Calculated properties

monoclinic Ti3S3SeTe2 (space group Cm) by r²SCAN+D3(BJ) → average Ti-site bond length (6 nearest neighbors) 2.574 angstrom
monoclinic ordered TiTaSe3.5Te0.5 (space group Pm) by r²SCAN+D3(BJ) → average Ti-site bond length (6 nearest neighbors) 2.590 angstrom
BiIn2TiTe6 (space group Cm) by r²SCAN+D3(BJ) → average Ti-site bond length (6 nearest neighbors) 2.841 angstrom
monoclinic V2TaTiC4 (space group C2/m) by r2SCAN meta-GGA → average Ti-site bond length (6 nearest neighbors) 2.161 angstrom
monoclinic Mo3TiSSe7 (space group Pm) by r²SCAN+D3(BJ) → average Ti-site bond length (6 nearest neighbors) 2.519 angstrom
Ge2ZrTiO6 (space group Pm) by HSE06 hybrid DFT → average Ti-site bond length (6 nearest neighbors) 2.021 angstrom
monoclinic Pt2VTiSe8 (space group P2/m) by r²SCAN+rVV10 → average Ti-site bond length (6 nearest neighbors) 2.561 angstrom
monoclinic TiSn2S4Se2 (space group C2/m) by r²SCAN+D3(BJ) → average Ti-site bond length (6 nearest neighbors) 2.539 angstrom
monoclinic Ti3Sr2O8 (space group C2/m) by HSE06 hybrid DFT → average Ti-site bond length (6 nearest neighbors) 1.975 angstrom
monoclinic Ti2Ni3Co3Nb4 (space group Pm) by r2SCAN meta-GGA → average Ti-site bond length (6 nearest neighbors) 2.438 angstrom
monoclinic TiTe2 (space group C2/m) by rev-vdW-DF2 → average Ti-site bond length (6 nearest neighbors) 2.767 angstrom